DFT results

PW6B95-D3(BJ)//ωB97X-D3(BJ) predicts that the gas-phase silylation Ru(CH3)Cp(CO)2 + SiH4 → Ru(SiH3)(CH3)(CO)2 + CpH (remark: not checked against measurements) has a H(products) − H(reactants) at 298 K of 178.3 kJ/mol.
ωB97M(2)//PBE0-D3(BJ) gives the gas-phase reaction Ru(C2H5)Cp(CO)2 → RuCp(CO)2 + C2H5 (remark: not checked against measurements) a 298 K enthalpy of reaction of 237.1 kJ/mol.
r2SCAN-D4//PBE0-D3(BJ) gives the gas-phase reaction CH2CCHC(CH2)OH → CH2CCCCH2 + H2O (remark: not checked against measurements) a 298 K enthalpy of reaction of 128.1 kJ/mol.
ωB97M-V//PBE0-D3(BJ) gives the gas-phase reaction Al(CH3)2F → Al(CH3)F + CH3 (remark: not checked against measurements) a 298 K enthalpy of reaction of 357.6 kJ/mol.
CCSD(T)//PBE0-D3(BJ) predicts that the gas-phase reaction TeCl2 + H2O → TeCl(OH) + HCl (remark: not checked against measurements) has a molar enthalpy of reaction, Δ_rH_m, at 298 K of 43.7 kJ/mol.
rev-vdW-DF2//PBE0-D3(BJ) gives the gas-phase reaction cymene → cyclo[C(C(CH2)(CH3))CHCHC(CH3)CHCH] + H2 (cymene: p-cymene) (remark: not checked against measurements) a 298 K enthalpy of reaction of 101.7 kJ/mol.
r2SCAN-D4//PBE0-D3(BJ) gives the gas-phase reaction GeCl3(NEtMe) → GeCl3(NHMe) + C2H4 (remark: not checked against measurements) a molar enthalpy of reaction, Δ_rH_m, at 298 K of 83.9 kJ/mol.
PW6B95-D3(BJ)//ωB97X-D3(BJ) predicts that the bimolecular gas-phase exchange SiCl4 + AlH(CH3)2 → SiHCl3 + Al(CH3)2Cl (remark: not checked against measurements) has a H(products) − H(reactants) at 298 K of -86.1 kJ/mol.